Simulation summary

crystal	space group	case	experimental value	theory	result
MgHg2Te3	Cc	temperature: 300	-	Boltzmann equation in PBEsol	isotropic average of κph at T = 300 K from the Peierls-Boltzmann equation at the PBEsol level 0.72 W m-1 K-1; PBEsol Boltzmann-transport lattice thermal conductivity κl along the lowest-κ direction at 300 K 0.585 W m-1 K-1; ratio of κph in the most conductive direction to that in the least conductive (300 K, Boltzmann equation, PBEsol) 1.38; mean relative phonon linewidth at 300 K (BTE, PBEsol) 5.11 %
β-NaFeO2-type MgSiN2	-	temperature: 300, grain: 1000	thermal conductivity 23 W/(m K) (ceramic, 300 K)	Boltzmann equation in PBEsol	isotropic average of κph at T = 300 K from the Peierls-Boltzmann equation at the PBEsol level 52.49 W m-1 K-1; PBEsol Boltzmann-transport lattice thermal conductivity κl along the lowest-κ direction at 300 K 47.96 W m-1 K-1; ratio of κph in the most conductive direction to that in the least conductive (300 K, Boltzmann equation, PBEsol) 1.15; mean relative phonon linewidth at 300 K (BTE, PBEsol) 0.44 %; relative contribution of phonon coherences to the lattice thermal conductivity at 300 K (BTE, PBEsol) 0.65 %; orientation-averaged lattice thermal conductivity κ_lat including grain-boundary scattering (d = 1000 nm, T = 300 K, PBEsol-BTE) 40.29 W m-1 K-1
MgZnS2	Pna21	temperature: 300	-	Boltzmann equation in PBEsol	isotropic average of κph at T = 300 K from the Peierls-Boltzmann equation at the PBEsol level 11.44 W m-1 K-1; PBEsol Boltzmann-transport lattice thermal conductivity κl along the lowest-κ direction at 300 K 10.99 W m-1 K-1; ratio of κph in the most conductive direction to that in the least conductive (300 K, Boltzmann equation, PBEsol) 1.10; mean relative phonon linewidth at 300 K (BTE, PBEsol) 1.32 %; relative contribution of phonon coherences to the lattice thermal conductivity at 300 K (BTE, PBEsol) 1.73 %